compound & symmetry & case & theory & remark & result \\
\hline
La7Pd3 & P63mc & r2SCAN structure & LAK + Boltzmann transport with a constant mean free path & the same calculation in r2SCAN missed its lab check & ordinary weak-field Hall coefficient at 295 K (negative if electron-like) (field along a) 3.27 ×10⁻¹⁰ m³/C; ordinary weak-field Hall coefficient at 295 K (negative if electron-like) (field along c) -16.0 ×10⁻¹⁰ m³/C; ordinary weak-field Hall coefficient at 295 K (negative if electron-like) (averaged over directions) -3.15 ×10⁻¹⁰ m³/C \\
NaPb3 & Pm-3m & r2SCAN structure & HSE06 + Boltzmann transport with a constant relaxation time & the same calculation in r2SCAN missed its lab check on Hall coefficients for a constant mean free path & ordinary weak-field Hall coefficient at 295 K (negative if electron-like) -1.02 ×10⁻¹⁰ m³/C \\